Simulation summary

Within GGA-PBEsol, KAuCdS2 (P2/c, monoclinic) is found to have a lowest optical phonon at the zone centre (negative if imaginary) of 33.76 cm⁻¹.
Within MACE-MPA-0 (machine-learned potential), Pb2Zn3SeTe4 (I4mm, tetragonal) is found to have a lowest optical phonon at the zone centre (negative if imaginary) of -123.2 cm⁻¹.
Ru2Ni4CoCu (C222, orthorhombic) was studied in GGA-PBEsol, where its lowest optical phonon at the zone centre (negative if imaginary) equals 114.7 cm⁻¹.
lithium potassium tungstate (KLiWO4) (I-4, tetragonal) was studied in PET-OMat-S (machine-learned potential), where its lowest optical phonon at the zone centre (negative if imaginary) equals 84.13 cm⁻¹.